Computed values

r2SCAN predicts that Ti6IrAl (Amm2) has an atomic volume of 16.3 Å3/atom.
r2SCAN predicts that LaBiV2O8 (I-4m2) has a me* of 1.80 mₑ.